{"formula": "Ir adatom on free-standing DV-graphene with 4 rim C atoms exchanged for N", "case": "at its landing site", "xc": "r2SCAN+rVV10", "remark": "the spin state depends on the k-mesh", "site-projected moment of Ir (Hirshfeld scheme) [Bohr magnetons]": 0.57, "total spin magnetic moment [Bohr magnetons]": 1}